In the lab, BeS (F-43m) shows a band gap of 5.5 eV. Calculations on BeS (beryllium sulfide) [P4_2/mnm, tetragonal] with rVV10 yield a theoretical band gap of 3.37 eV. Calculations on ordered Cs0.25Rb0.75Cl2 [Cm, monoclinic] with DFT (LDA) yield a theoretical band gap of 2.33 eV. With DFT-r2SCAN, we obtain for NbW3C4 [Cmm2, orthorhombic] a theoretical band gap of 0.00 eV. Calculations on MgPbPAs [I212121] with HSEsol yield a theoretical band gap of 0.70 eV. Calculations on NiTa [P4/nmm, tetragonal] (on the lattice of TaPd) with HSE12s yield a theoretical band gap of 0.00 eV. With GAM, we obtain for SnZrAl6 [Amm2, orthorhombic] a theoretical band gap of 0.00 eV. Calculations on KNaTl2O2 [Cm] with DD-RSH-CAM yield a theoretical band gap of 2.21 eV. With DFT-HSE06, we obtain for CuPt2Co [Pmmm, orthorhombic] a theoretical band gap of 0.00 eV. As measured, unstrained InS (β, orthorhombic, Pnnm) has a band gap of 2.07 eV (indirect). With HSE06+D3(BJ), we obtain for InS (indium monosulfide) [R-3m, rhombohedral] (-1% biaxial strain in the (0001) plane) a theoretical band gap of 1.84 eV. With DD-r²SCANH, we obtain for ordered Cs0.5K0.5H [R3m, rhombohedral] (on the lattice of RbKH2) a theoretical band gap of 5.20 eV. Calculations on Sr2NCl (strontium nitride chloride) [P6_3/mmc, hexagonal] (on the lattice of Ca2NCl) with evGW@r²SCAN yield a theoretical band gap of 3.06 eV. With vdW-DF3-opt1, we obtain for Al5P2AsN2 [I-4m2, tetragonal] (at 6 GPa) a theoretical band gap of 1.19 eV. Calculations on MnCrCaP2 [I-4m2, tetragonal] (+3% biaxial strain in the (100) plane, other dimensions held) with DFT-PBEsol yield a theoretical band gap of 0.00 eV. With r²SCAN+D3(BJ)-ATM, we obtain for thortveitite (scandium disilicate) [C2/m, monoclinic] (+1% uniaxial strain along [001]) a theoretical band gap of 4.97 eV. With DFT-HSE06, we obtain for MgGaAlSe2Te2 [P1] a theoretical band gap of 2.58 eV. Calculations on HfTaGa [P4/nmm] with HSE12s yield a theoretical band gap of 0.00 eV.